{"formula": "NiCuPd4Co2Fe8", "sg": "I4/mmm", "xc": "DFT-PBEsol", "volumetric mass density [g cm⁻³]": 9.553, "mean distance to the closest neighbouring atom [Å]": 2.539, "cell length a [Å]": 7.271, "cell length c [Å]": 7.315, "mean nearest-neighbour (NN) distance of nickel for a coordination number of 12 [Å]": 2.589, "mean nearest-neighbour (NN) distance of copper for a coordination number of 12 [Å]": 2.598}
{"formula": "Zr8C2SO", "sg": "C2/m", "xc": "SevenNet-l3i5 (machine-learned potential)", "volume per atom [Å³/atom]": 17.8}
{"formula": "Ni2CoVSi5", "sg": "Imm2", "case": "(100) surface, 7.6 Å film", "xc": "vdW-DF3-opt2", "electron work function [eV]": 4.90}
{"formula": "fergusonite TaLuO4", "sg": "C2/c", "case": "Fe incorporated on the Ta sublattice, 1 in 4", "xc": "BEEF-vdW", "computed ε(lowest unoccupied) − ε(highest occupied) [eV]": 0.835}
{"formula": "Ga2ZnAuBa", "sg": "I-4m2", "case": "(100) surface, 4.6 Å film", "xc": "N12", "N(E) within ~0.2 eV of E_F [states/eV per atom]": 0.623}
{"formula": "NbSr3LiO6", "sg": "R-3c", "case": "Na incorporated on the Li sublattice, 1 in 4", "xc": "DFT-r2SCAN", "energy of substitution [eV]": 0.40}
{"formula": "ordered Mg0.5Zn0.5Se", "sg": "Cm", "case": "neutral O interstitial, 24-atom cell, from the pure elements", "xc": "AM05", "remark": "doubtful: it includes the strain energy of another functional's geometry", "formation energy [eV]": -0.79}
{"formula": "Al4CuPdCa2", "sg": "Amm2", "xc": "DFT-r2SCAN", "cell length a [Å]": 7.178, "lattice parameter b [Å]": 4.160, "cell length c [Å]": 10.47, "volumetric mass density [g cm⁻³]": 3.803, "mean distance to the closest neighbouring atom [Å]": 2.614, "shortest interatomic distance d_min [Å]": 2.488}
{"formula": "ZrSe2Br2", "sg": "P-1", "case": "ultrathin sheet, 2 layers", "xc": "HSE06+D3", "computed bandgap energy [eV]": 2.21}
{"formula": "Y4N2Te3", "sg": "C2/m", "case": "(010) surface, 8.1 Å film", "xc": "HSEsol", "computed bandgap energy [eV]": 1.94}
{"formula": "Au3Ge2", "sg": "P-1", "case": "(100) surface, 19.5 Å film", "xc": "DFT-r2SCAN", "N(E) within ~0.2 eV of E_F [states/eV per atom]": 0.323}
{"formula": "monoclinic BaCO3", "sg": "P21/m", "case": "B substituting for C, 1 in 8", "xc": "DFT-HSE06", "cell length a [Å]": 4.598, "lattice parameter b [Å]": 5.267, "cell length c [Å]": 7.032, "⟨d_NN⟩ (dopant site, 3-fold coordination) [Å]": 1.356, "ΔV/V (per-atom volumes) [%]": 0.531}
{"formula": "CuNi4Ti", "sg": "F-43m", "case": "Hf incorporated on the Ti sublattice, 1 in 4", "xc": "DFT-PBEsol", "energy of substitution [eV]": -0.65}
{"formula": "1T''-VTe2", "xc": "rVV10", "average layer spacing d_avg [Å]": 6.614}
{"formula": "Ni3P", "sg": "Cmcm", "case": "(001) surface, 16.4 Å film", "xc": "DFT (LDA)", "remark": "doubtful: it includes the strain energy of another functional's geometry", "surface energy [J/m^2]": 2.41}
{"formula": "HfSTe", "sg": "P2/m", "xc": "r2SCAN+D3(BJ)", "volume per atom [Å³/atom]": 26.6}
{"formula": "RuO2", "sg": "Pa-3", "case": "Rh substituting for Ru, 1 in 8", "xc": "DFT-HSE06", "energy of substitution [eV]": 0.22}
{"formula": "In2KClBr2", "sg": "I4/mmm", "case": "(110) surface, 12.9 Å film", "xc": "HLE16", "ionization energy [eV]": 5.78}
{"formula": "CuCoCa2O4", "sg": "Cmmm", "xc": "PBEsol+SOC", "N(E) within ~0.4 eV of E_F [states/eV per atom]": 0.515, "largest local spin magnetic moment μ_spin [μ_B]": 2.338, "maximum absolute local orbital moment [μ_B]": 0.334}
{"formula": "AlGaNAs", "sg": "P2221", "case": "(110) surface, 10.7 Å film", "xc": "HSEsol", "remark": "doubtful: this k-mesh is coarse for a metal", "ionization energy [eV]": 5.21}
{"formula": "Zr4NbN4", "sg": "I4/m", "case": "(100) surface, 10.6 Å film", "xc": "DFT-r2SCAN", "N(E) within ~0.2 eV of E_F [states/eV per atom]": 0.394}
{"formula": "1T-PtSe2", "sg": "P-3m1", "xc": "DFT-r2SCAN", "remark": "doubtful: it includes the strain energy of another functional's geometry", "formation enthalpy [eV atom⁻¹]": -0.43}
{"formula": "RhRu3Y4", "sg": "P4/mmm", "case": "neutral vacancy on the Ru sublattice (site 1 of 3), 32-atom cell", "xc": "HSEsol", "N(E) within ~0.4 eV of E_F [states/eV per atom]": 0.512}
{"formula": "CrMoTa4", "sg": "P4/mmm", "xc": "DFT-HSE06", "remark": "doubtful: it includes the strain energy of another functional's geometry", "formation enthalpy [eV atom⁻¹]": 0.05}